Calculated properties

When an ordered monolayer of the thiol C11H24S (R-SH → RS* + ½ H2, R = undecyl) on Cu(100) (clean surface) (2-molecule cell, 5.26 molecules/nm²) is calculated with rev-vdW-DF2 (remark: this kind of calculation missed its lab check; without the metal adatoms that real thiolates bind; such tilts were far too large), the mean tilt of the tails from the surface normal is 23 degrees.